First-principles data

crystal	space group	method	bulk modulus K [GPa]
LiAsTeO$_6$	P4$_2$nm	r2SCAN	172
GdMnSc22Te12Se24	Pmm2	r2SCAN+rVV10	47